Computed values

compound	space group	system	theory	ε(0)	observed
ScZn2LiSe4	I-42m	P = 1.5 GPa	PBEsol	9.4	-
MgAl2O4 (magnesium aluminium oxide)	Cmcm	-	PBEsol	14.7	MgAl2O4 (spinel, Fd-3m): static permittivity = 8.18